Simulation summary

With r²SCAN, we obtain for a (0 1 0)-oriented surface of HfPdSb in Pnma, #62 (6.5 Å film) an average nearest-neighbor distance of 2.691 angstrom, a separation of the film's two opposite outermost atomic planes of 5.384 angstrom and a minimum distance between any two atoms of 2.563 angstrom.
With HSE, we obtain for the (001) surface of K2NiF4-type Ca2SiO4 in I4/mmm (17.4 Å film) an average nearest-neighbor distance of 1.952 angstrom, a separation of the film's two opposite outermost atomic planes of 15.22 angstrom and a minimum distance between any two atoms of 1.783 angstrom.
Calculations on a (11-20)-oriented surface of SrZn2In in R3m, #160 (8.8 Å film) with r²SCAN yield an average nearest-neighbor distance of 2.786 angstrom, a separation of the film's two opposite outermost atomic planes of 6.816 angstrom and a minimum distance between any two atoms of 2.494 angstrom.
Calculations on a freestanding sheet of Hf2Ta2S3Se5 in Pm, #6 (2 layers) with r2SCAN+D3(BJ) yield an average nearest-neighbor distance of 2.550 angstrom, a vertical height h between the lowest and highest atoms of 9.497 angstrom and an average layer spacing d_avg of 6.136 angstrom.
With HSE, we obtain for a (1 0 0)-oriented surface of Cd3Zn3S4Se2 in C2, #5 (6.0 Å film) an average nearest-neighbor distance of 2.366 angstrom, a separation of the film's two opposite outermost atomic planes of 4.592 angstrom and a minimum distance between any two atoms of 2.276 angstrom.
With r2SCAN+D3(BJ), we obtain for a freestanding sheet of Ga6Se5S in Cm, #8 (1 layer) an average nearest-neighbor distance of 2.419 angstrom, a vertical height h between the lowest and highest atoms of 4.795 angstrom, a lattice parameter a of 3.730 angstrom and a lattice constant b of 19.33 angstrom.
Calculations on the (100) surface of BaIrCu in C2/m (10.6 Å film) with r²SCAN yield an average nearest-neighbor distance of 2.685 angstrom, a separation of the film's two opposite outermost atomic planes of 8.818 angstrom and a minimum distance between any two atoms of 2.455 angstrom.
With r²SCAN, we obtain for a (10-10)-oriented surface of Zr3Co2Cu3 in P-62m, #189 (5.7 Å film) an average nearest-neighbor distance of 2.510 angstrom, a separation of the film's two opposite outermost atomic planes of 4.271 angstrom and a minimum distance between any two atoms of 2.476 angstrom.